Calculated properties

crystal	system	theory	remark	result
anatase TiO2 with 1 Zn for Ti and 2 F for O in 16 formula units	lowest arrangement found, stress-free, space group P-4m2	r2SCAN+rVV10	not checked against measurements	⟨Ti–X⟩ bond length 1.941 Å; effective coordination number of Ti 5.9; ⟨Zn–X⟩ bond length 2.039 Å; effective coordination number of Zn 5.5
rutile TiO2 with 1 Sc for Ti and 1 interstitial Li in 16 formula units	lowest arrangement found, stress-free, space group P1	r2SCAN+rVV10	not checked against measurements; the rutile cell can't hold a distortion that may lower it	⟨Ti–X⟩ bond length 1.951 Å; shortest Ti–X bond (X = any bonded atom) 1.838 Å; effective coordination number of Ti 5.8; maximum displacement d$_{max}$ of Ti from its ideal site 0.25 Å; ⟨Sc–X⟩ bond length 2.075 Å; shortest Sc–X bond (X = any bonded atom) 2.056 Å